DFT results

crystal & symmetry & method & remark & surface energy [J/m2] \\
\hline
Ca$_3$Ag$_8$PdV$_{16}$O$_{48}$(001) slab & P4, no. 75 & r²SCAN & perhaps lowered by a distortion & 0.80 \\